Within hybrid DFT (HSE06), N on O's site next to a vacancy of O in HfZrO4 (Pc) (polar orthorhombic phase, Hf and Zr in alternate (001) planes, charge 0, spin 1/2, on the O site with 1 Hf and 2 Zr at a mean 2.11 Å and the O site with 2 Hf and 2 Zr at a mean 2.19 Å, about C1 symmetry, nucleus: Zr with 6 O at 2.10 to 2.22 Å, with the most spin) is found to have a f-orbital spin population in the atom's PAW sphere of 0.001 electrons.